At the HSE06 level, F substituting for O in a TiN(001)/monoclinic HfO₂(010)/TiN(001) stack (4.4 Å from the electrode's outer plane at interface 1, in the monoclinic HfO2, at a site bonded to 3 Hf, 9.4×10¹³ per cm²) (remark: one site in one model; includes another atom's leaving its site; includes a wider rearrangement of the stack; another form of the defect shifts it differently; only its sign was checked against measurements) shows a shift of the electron barrier (positive if the effective work function rises) of 0.16 eV.

At the LAK level, interstitial F in a stack of orthorhombic Hf0.5Zr0.5O2 between TiN(111) electrodes with 5.6 more O per nm² (2.1 Å from the electrode's outer plane at interface 2, 6.3×10¹³ per cm²) (remark: one site in one model; the oxide holds a little charge at the Fermi level; only its sign was checked against measurements) shows a shift of the electron barrier (positive if the effective work function rises) of 0.14 eV.